HSE12 run on intermetallic FeRhPd in P4/nmm, (110) facet, 7.6 Å film (remark: doubtful: it includes the strain energy of another functional's geometry) finished: γ_surf = 1.78 J/m²
hybrid DFT (HSE06) run on La2Si2O7 in C2/m, (110) facet, 11.4 Å film finished: γ_surf = 0.81 J/m²